crystal	system	functional	Mo-N distance (bond that the reaction breaks) [Å]	Mo-N Mayer bond order (bond that the reaction breaks)	H-O distance (bond that the reaction breaks) [Å]	H-O Mayer bond order (bond that the reaction breaks)	Mo-O distance (bond that the reaction forms) [Å]	Mo-O Mayer bond order (bond that the reaction forms)
reactant complex of the gas-phase protolysis Mo(N(CH3)2)4 + CH3CH(CH3)OH → Mo(CH3CH(CH3)O)(N(CH3)2)3 + HN(CH3)2	singlet	ωB97X-D3(BJ)	1.96	0.79	0.98	0.91	3.84	0.00